First-principles data

[r2SCAN+rVV10] antimony triazide (P-1): volume = 14.1 Å³ per atom
[DFT (r2SCAN)] Pd₅InSi (P4/mmm): volume = 15.7 Å³ per atom